Simulation summary

compound & symmetry & case & theory & remark & result \\
\hline
GaN (gallium nitride) & - & Li interstitial defect adjacent to a Be substitutional on Ga (Li_i–Be_Ga), charge 0, atom: N with 1 Be at 1.70 Å and 3 Ga at 1.94 to 1.95 Å, 1.7 Å from the defect & r2SCAN ΔSCF & such values missed their lab check & core-level N 1s binding-energy shift (relative to the perfect crystal) -0.34 eV; initial-state part of the N 1s shift (relative to the perfect crystal) -0.46 eV; final-state (screening) part of the N 1s shift (relative to the perfect crystal) 0.12 eV \\
monoclinic HfO2 & P21/c & Pd on Hf's site, charge +2, spin 1, about C1 symmetry, nucleus: O with 1 Pd at 2.00 Å and 2 Hf at 2.29 to 2.39 Å, with the most spin & DD-PBE0 on HSE06 geometries & - & isotropic ¹⁷O hyperfine coupling a -29.4 MHz; axial ¹⁷O hyperfine coupling b (A∥ = a + 2b) -60.3 MHz; quadrupole coupling eQVzz/h of ¹⁷O -11.3 MHz; net spin on the atom (in its Voronoi cell) 0.848 electrons \\
α-cristobalite SiO2(101) with 4.9 Q³ silanols/nm² & - & C atom (in C8H23OSb2Si2; bonded to 2 H, O and C) of the adsorbed product of the step O-Sb(OEt)2* + Sb(SiMe3)3 → O-Sb(OEt)(Sb(SiMe3)2)* + SiMe3(OEt) (earlier: Sb(OEt)3 binds at O-H and loses OEt as EtOH), coverage 0.61 per nm² & PBEsol ΔSCF on r2SCAN+rVV10 geometries & not checked against measurements; the product may have lower forms; less sure, as electrons probably drifted into a level that the hole pulls down & core-level C 1s binding-energy shift (relative to C bonded to 2 H, O and C in gaseous Sb(OEt)3) 0.09 eV \\
CH3CH2CH2CH2 on the (100) surface of rhodium & - & - & rev-vdW-DF2 & - & shortest bond from adsorbate C to surface Rh 2.09 Å; C-C bond length within the adsorbate 1.52 Å \\